Al for Si in plane 2 (site 3, with 4 Si as neighbours) at a contact of amorphous Ni0.50Si0.50 on Si, sample 4 was studied in HSE06 + SOC, where its segregation energy with respect to a bulk site equals -0.37 eV and its electron SBH shift equals 0.269 eV.
Within PET-MAD (a learned potential), O$_{2}$ on Re(0001) covered by a single atomic layer of Pt (no coadsorbates) is found to have an O$_{2}$ dissociation activation energy E$_{a}$ of 0.00 eV and a dissociative adsorption energy of O$_{2}$ of -3.28 eV.
the oxidative addition of the H$_{3}$Ge–NHSiH$_{3}$ bond to Al(CH$_{3}$) was studied in OrbMol (a learned potential, on PBE0 structures), where its complex binding energy equals 25.16 kJ/mol, its insertion barrier relative to separated reactants equals 21.60 kJ/mol and its energy of reaction equals -223.24 kJ/mol.
Within PET-MAD (a learned potential), Si hopping along Si⁰-Si³⁺-O at a Si(001)/SiO2 interface, model A (entry 1: Si-Si 2.39 Å, Si-O-Si 118°) at +3.5% strain is found to have an energy after the jump minus energy before of 1.58 eV and an E$_{mig}$ of 1.58 eV.
Within PET-MAD (a learned potential), O* on the Ir(111)-supported Pt monolayer with +4% applied strain is found to have an O adatom adsorption energy (1/4 ML) of -2.02 eV, a differential O adsorption energy from 1/4 to 1/2 ML of -1.43 eV, an adsorption energy of oxygen on increasing the coverage from 1/2 to 1 ML of -0.341 eV and a vertical vibrational frequency of oxygen at a coverage of 1/4 monolayer of 420 cm^-1.
P substituting for Ge in the amorphous layer at the Ti$_{0.33}$(Si,Ge)0.67/Si$_{0.5}$Ge$_{0.5}$ interface (site 4, coordinated by 2 Ti, 3 Ge and 1 Si, sample 4) was studied in HSE06 + SOC, where its segregation energy with respect to a bulk site equals -0.837 eV and its electron SBH shift equals -0.0455 eV.
Within r2SCAN (VASP, on a learned potential's structure), the C jump across site 40 (∠Si–O–Si = 159°) in Si(111)/SiO$_{2}$ interface model A along C–C–C (C substituting for Si³⁺, O and Si⁴⁺, in that order) is found to have an energy after the jump minus energy before of 0.00140 eV and an E$_{mig}$ of 4.18 eV.
Ga for Si in plane 4 (site 1, with 4 Si as neighbours) at a contact of amorphous Ti0.50Si0.50 on Si, sample 1 was studied in r2SCAN (VASP, unrelaxed), where its segregation energy with respect to a bulk site equals -0.559 eV and its electron SBH shift equals 0.643 eV.
the Si(001)/SiO$_{2}$ interface (model A, +0.7% strain) with Ge hopping along the O–Si⁴⁺–O segment around site 18 (Si–O–Si bond angles: 144°, 154°) was studied in HSE06 (VASP, on relaxed structures, cutoff ev: 600, fock grid: Normal, mesh: 3, spin orbit: False), where its ΔE$_{f}$ referenced to the same atom in the Si crystal equals 2.83 eV and its E$_{mig}$ equals 1.53 eV.
the Ru (11-24) grain boundary (structure 2) was studied in LDA (CP2K, unrelaxed, minimal basis), where its specific GB resistivity γ equals 0.5354 fΩ m².
Within PET-MAD (a learned potential, grain ang: 18, relaxed ang: 13), a Σ11(113) grain boundary in rhodium with silicon occupying interstitial position 1 is found to have a segregation energy per defect of -0.52 eV, a grain boundary energy per unit area of -0.269 J/m2 and a GB excess volume of 1.00 Å.
Within CCSD(T) (PySCF, jul-cc-pV(D+d)Z), H$_{2}$(H$_{3}$C)Si–OSiF$_{3}$ is found to have a Si-O bond energy of 5.607 eV and a reaction energy with an F atom of -0.574 eV.